Q: What does rev-vdW-DF2 give for Ru(0001) with adsorbed CCH2CH2CO (remark: this method missed its lab check)?
A: The formation energy (against CH4(g), H2O(g) and H2(g)) is 2.85 eV.